Mg₁₂Ce [I4/mmm] by DFT (r2SCAN) → electrons outside the atoms per formula unit 8.09
Zn₃Mg₃Ca [P2₁/m] by DFT (r2SCAN) → electrons outside the atoms per formula unit 0.10